DFT results

We ran r²SCAN with spin–orbit coupling on C₆H₆CdN₁₀O₂S (space group P1̄) and found that its spin splitting ΔE_VB is 0.00 meV, its valence-band spin-splitting coefficient α is 0.00 eV Å, its conduction-band spin splitting Δ_c is 0.00 meV and its conduction-band spin-splitting coefficient α is 0.00 eV Å.
When La₅Li₅Si₄N₁₂ (space group P4̄b2) is calculated with r²SCAN, the electron DOS effective mass is 2.5 m_e, the effective density of states in the conduction band at room temperature is 1e+20 cm⁻³, the E_CB2 − E_CB1 is 0.00 eV, the hole mass is 8.7 m_e, the m_h* (DOS) is 7.5 m_e and the effective density of states for holes at room temperature is 5.1e+20 cm⁻³.
When CuAcLaO₄ (space group I4mm) is calculated with r²SCAN+U, the E above hull is 17 meV atom⁻¹, the crystallographic density D_x is 8.32 g/cm^3 and the DFT+SOC formation energy is -2.906 eV/atom.
When SnCuPt₆ (space group Fm3̄m) is calculated with r²SCAN, the average partial charge on platinum by Bader partitioning is -0.30 e, the average partial charge on copper by Bader partitioning is 0.50 e and the average partial charge on tin by Bader partitioning is 1.28 e.
We ran r²SCAN on CoSmGe₂ (space group Cmcm) and found that its L* (CIELAB colour) is 69, its a* is 1, its yellowness (b*) is -1 and its metric chroma C*_ab is 2.
We ran r²SCAN on SnPdTe (space group P2₁3) and found that its bulk modulus K is 86 GPa.
When Cu3Te2Se (space group Imm2) is calculated with r²SCAN, the minimum Cu–Se interatomic distance is 2.35 Å and the minimum Cu–Te interatomic distance is 2.53 Å.
We ran r²SCAN on MoMg₃N₄ (space group Pmn2₁) and found that its C44 is 67.2 GPa, its C55 is 71.3 GPa and its C66 is 58.3 GPa.